Computed values

| Formula | Symmetry | System | Method | Calculated band gap [eV] | measured |
|---|---|---|---|---|---|
| La2AsSe | Fmmm, no. 69 | - | DFT-LDA | 0.00 | - |
| YSeCl | Pmmn | - | DD-r2SCANH | 3.85 | - |
| Ba6MgPbO2 | Fm-3m, no. 225 | under biaxial strain of +1% in the (001) plane | hybrid DFT (HSE06) | 0.00 | - |
| chromium titanium aluminum carbide | P63/mmc, no. 194 | ε_[0001] = -2%, uniaxial | DFT (r2SCAN) | 0.00 | - |
| Ba3Ta2O3S4 | P63, no. 173 | - | DFT (r2SCAN) | 0.00 | - |
| C5H5Br2N | Pca21, no. 29 | at 3 gigapascals | DD-RSH-CAM | 4.68 | - |
| PbSn2Mg2Te5 | I4mm, no. 107 | - | evGW0@r2SCAN | 0.63 | - |
| CO2 | R-3c | at 0.5 GPa | RS-DDH | 11.59 | - |
| Hg2Cd2SeTe3 | P3m1, no. 156 | - | hybrid DFT (HSE06) | 0.26 | - |
| TiZnIn | P63/mmc, no. 194 | - | hybrid DFT (HSE06) | 0.00 | - |
| boron monoselenide | Fm-3m, no. 225 | - | hybrid DFT (HSE06) | 0.00 | - |
| Hf6NiGa2 | P-62m, no. 189 | ε_[0001] = -1%, uniaxial | DFT (PBEsol) | 0.00 | - |
| TiPt2Al | P4/mmm | - | HSE12 | 0.00 | - |
| kesterite CZTS | - | at 4 gigapascals | r2SCAN0 | 2.49 | - |
| CuHg2AlSe4 | I-42m, no. 121 | - | hybrid DFT (HSE06) | 0.85 | - |
| SrRuTeO6 | P312, no. 149 | - | N12 | 0.00 | - |
| Ti2Nb3Ru5 | P4/mmm, no. 123 | +1.5% shear deformation between [001] and [110] | hybrid DFT (HSE06) | 0.00 | - |
| Co4Al3Ge | P4/mmm, no. 123 | at 10 gigapascals | hybrid DFT (HSE06) | 0.00 | - |
| La3AuN3 | P4/mmm, no. 123 | ε_[100] = +2.25%, uniaxial | DFT (PBEsol) | 0.00 | - |
| BeMg2SeTe2 | Imm2, no. 44 | - | hybrid DFT (HSE06) | 2.53 | - |
| In2AlPAs2 | P3m1 | at 3 GPa | DFT (PBEsol) | 0.58 | - |
| In5GeS4 | I4/m, no. 87 | in the unit cell of Sc5GeS4 | DFT-LDA | 0.00 | - |
| PdCu2Te6 | P-31m, no. 162 | under biaxial strain of +0.5% in the (0001) plane | PBEsol+DMFT | 0.00 | - |
| Pb4SSeTe2 | Imma, no. 74 | Imma-ordered, unlike-pair fraction 62% | hybrid DFT (HSE06) | 0.47 | - |
| stannite Cu2CdSnS4 | I-42m | -1% uniaxial strain along [100] | DFT (r2SCAN) | 0.32 | unstrained Cu2CdSnS4 (tetragonal, I-42m): band gap 1.4 eV |
| Mg2Pb5S5Se2 | Cm, no. 8 | - | GW (G0W0@PBEsol) | 0.88 | - |
| MgZn3SeTe3 | R3m | - | hybrid DFT (HSE06) | 2.38 | - |
| CsCl-type RhIn | Pm-3m | +1% biaxial strain in the (110) plane | hybrid DFT (HSE06) | 0.00 | - |
| C12H12N2Te2 | P-1 | -1.5% uniaxial strain along [001] | r2SCANh | 2.14 | - |
| LiCdBN2 | I-4m2, no. 119 | - | HSEsol | 2.50 | - |
| Rb2LiAlH6 | Fm-3m, no. 225 | - | DFT-LDA | 2.14 | - |
| Ca4Ir2PdPtN4 | Fmmm, no. 69 | - | DFT (r2SCAN) | 0.00 | - |